Simulation summary

tellurium diffusion along the Σ5 (310)[001] symmetric tilt grain boundary in fcc rhodium was studied in RPBE (remark: the same calculation in r2SCAN missed its lab check; may depend on the cell's width), where its migration barrier of the Te interstitial or interstitialcy (along [001]) equals 0.53 eV.